| formula | space group | case | method | result |
|---|---|---|---|---|
| cubic Ba2Sb | Fm-3m | - | DFT (PBEsol) | softest optical mode frequency at q = 0 (negative if unstable) 77.06 1/cm; electron MFP at 300 K 4.824 nm |
| orthorhombic Nb6TiZr2 | Fmmm | - | r2SCAN meta-GGA | softest optical mode frequency at q = 0 (negative if unstable) 95.66 1/cm |
| hcp Fe | P6_3/mmc | - | PET-OMat-S (machine-learned potential) | softest optical mode frequency at q = 0 (negative if unstable) 256.9 1/cm |
| LiK2BiCl6 | R3 | - | HISS | softest optical mode frequency at q = 0 (negative if unstable) 31.55 1/cm |
| monoclinic Ga5InSe5S | Cm | under 3 GPa | rVV10 | softest optical mode frequency at q = 0 (negative if unstable) 51.06 1/cm |
| trigonal Cd2OS | P3m1 | under 1.5 GPa | optPBE-vdW | softest optical mode frequency at q = 0 (negative if unstable) 39.11 1/cm |
| WO3 | P-421m | -0.75% biaxial strain in the (100) plane | r2SCAN meta-GGA | softest optical mode frequency at q = 0 (negative if unstable) 65.07 1/cm |
| orthorhombic MoTa3SiP3 | Amm2 | - | PET-OMAD-S (machine-learned potential) | softest optical mode frequency at q = 0 (negative if unstable) 99.43 1/cm |
| monoclinic LaSe2 | P2_1/c | - | DFT (PBEsol) | softest optical mode frequency at q = 0 (negative if unstable) 42.20 1/cm |
| tetragonal AlCuRu | P4/nmm | - | r2SCAN meta-GGA | softest optical mode frequency at q = 0 (negative if unstable) 127.9 1/cm |
| rhombohedral Ga4C3 | R-3m | - | PET-OMat-S (machine-learned potential) | softest optical mode frequency at q = 0 (negative if unstable) 91.20 1/cm |
| orthorhombic Zn2PdLaCa | Imm2 | (100) plane strained biaxially by +2.4% | DFT (PBEsol) | softest optical mode frequency at q = 0 (negative if unstable) 70.39 1/cm |